PBE gives NbWTaSi6 (space group Fmm2) a theoretical energy band gap of 0.00 eV.

rev-vdW-DF2 predicts that GaBAsP (space group R3m) (+1.5% uniaxial strain along [1-100], other dimensions held) has a theoretical energy band gap of 0.65 eV.

PBE+D3(BJ) gives MoReS2Se2 (space group Pm, No. 6) (-2.4% (001) biaxial strain) a theoretical energy band gap of 0.00 eV.

r²SCAN predicts that Al5BN6 (space group P3m1) has a theoretical energy band gap of 4.69 eV.